DFT results

Crystal	Space group	Method	Result
MgMn5O9F	P1	r2SCAN+U	average Bader volume of Mg 4.8 Å^3; average Bader volume of Mn 7.7 Å^3; average Bader volume of O 14.1 Å^3; average Bader volume of F 14.8 Å^3
Ti$_{4}$Ni$_{2}$Zn$_{5}$ intermetallic	No. 10	r²SCAN	average Bader volume of Ti 11.3 Å^3; average Bader volume of Ni 15.0 Å^3; average Bader volume of Zn 16.8 Å^3
CoBe$_{12}$ intermetallic	No. 139	r²SCAN	average Bader volume of Co 14.2 Å^3; average Bader volume of Be 3.3 Å^3
Ca$_{2}$Mg$_{3}$Au$_{2}$Ga intermetallic	No. 8	r²SCAN	average Bader volume of Ca 15.4 Å^3; average Bader volume of Mg 12.4 Å^3; average Bader volume of Au 42.7 Å^3; average Bader volume of Ga 28.1 Å^3
Tl2PbNb2O7	C2/m	r2SCAN+rVV10	average Bader volume of Tl 26.1 Å^3; average Bader volume of Pb 18.8 Å^3; average Bader volume of Nb 8.9 Å^3; average Bader volume of O 13.0 Å^3
Sr5CaTe6	C2/m	r2SCAN+rVV10	average Bader volume of Sr 20.5 Å^3; average Bader volume of Ca 15.4 Å^3; average Bader volume of Te 52.7 Å^3
CsAsOF$_{4}$	No. 14	r²SCAN	average Bader volume of Cs 35.4 Å^3; average Bader volume of As 5.4 Å^3; average Bader volume of O 14.8 Å^3; average Bader volume of F 15.5 Å^3
indium uranium oxide InU$_{3}$O$_{10}$	No. 2	r2SCAN+U	average Bader volume of In 11.9 Å^3; average Bader volume of U 15.0 Å^3; average Bader volume of O 15.7 Å^3
Sr2Pd5As2	P4/mmm	r²SCAN	average Bader volume of Sr 17.5 Å^3; average Bader volume of Pd 20.9 Å^3; average Bader volume of As 20.3 Å^3
CaAu$_{2}$Zn$_{6}$ intermetallic	No. 123	r²SCAN	average Bader volume of Ca 13.8 Å^3; average Bader volume of Au 26.7 Å^3; average Bader volume of Zn 14.7 Å^3
nickel tin antimonide Ni$_{3}$Sn$_{5}$Sb	No. 10	r²SCAN	average Bader volume of Ni 15.1 Å^3; average Bader volume of Sn 23.3 Å^3; average Bader volume of Sb 24.9 Å^3
Rb$_{4}$Cd$_{2}$PbSn intermetallic	No. 38	r²SCAN	average Bader volume of Rb 34.8 Å^3; average Bader volume of Cd 41.9 Å^3; average Bader volume of Pb 59.2 Å^3; average Bader volume of Sn 58.1 Å^3
V2Rh3Si	Cmmm	r²SCAN	average Bader volume of V 10.0 Å^3; average Bader volume of Rh 16.7 Å^3; average Bader volume of Si 10.0 Å^3
Ni$_{3}$Pt$_{2}$Cu intermetallic	No. 12	r²SCAN	average Bader volume of Ni 10.5 Å^3; average Bader volume of Pt 16.7 Å^3; average Bader volume of Cu 10.1 Å^3
palladium gold antimonide PdAu$_{2}$Sb$_{6}$	No. 162	r2SCAN+rVV10	average Bader volume of Pd 22.2 Å^3; average Bader volume of Au 23.6 Å^3; average Bader volume of Sb 26.6 Å^3
zirconium indium germanide Zr$_{4}$InGe$_{7}$	No. 119	r²SCAN	average Bader volume of Zr 14.8 Å^3; average Bader volume of In 19.9 Å^3; average Bader volume of Ge 20.7 Å^3